HSE06 on r2SCAN+rVV10 geometries predicts that a free-standing (001) film of 6 cation layers cut from polar orthorhombic (Pca21) Hf0.5Zr0.5O2 (polar axis c, Hf and Zr in alternate planes, with 2 × (F⁻ added on the positive face and O replaced by F on the negative face) per 26 Å² cell, faces named by its polarization as cut) (remark: not checked against measurements; the film left that phase as it relaxed, and what it became depends on the search) has an excess energy normalised to surface area, averaged over both sides, taking the crystal and free HF and H2O at 0 K as zero of -0.296 J m⁻², an E_rel w.r.t. bulk monoclinic P21/c, HF(g) and H2O(g) at 0 K of -14.4 meV per cation and an E_vac(P+ face) − E_vac(P− face) of 0.01 eV.